First-principles data

## BiLi3 (space group P6_3/mmc)
the learned potential PET-MAD results
height above the crystal of the lowest other structure that a search finds: -2 meV per atom

## Er2Ba3O6 (space group R-3c)
a search for other structures (r2SCAN, from learned potentials' guesses) results
height above the crystal of the lowest other structure that a search finds: 56 meV per atom

## BeLiPO4 (space group R3)
a search for other structures (r2SCAN, from learned potentials' guesses) results
height above the crystal of the lowest other structure that a search finds: 12 meV per atom

## K6Si2O7 (space group R-3)
a search for other structures (PBEsol, from learned potentials' guesses) results
height above the crystal of the lowest other structure that a search finds: 9 meV per atom

## LiAlH4 (space group I41/a)
the learned potential PET-MAD results
height above the crystal of the lowest other structure that a search finds: -32 meV per atom

## CaAl2Si2-type Mg2BaAs2
the learned potential PET-MAD results
height above the crystal of the lowest other structure that a search finds: 31 meV per atom